Computed values

When P in the core of a Σ7 (0001) twist GB in hexagonal close-packed Ru (substituting for Ru, 2.26 solute atoms per nm²) is calculated with r²SCAN, the shortest P-Ru distance is 2.29 Å, the Bader charge of the P solute is -0.27 e and the expansion normal to the boundary, relative to the clean one is -0.03 Å.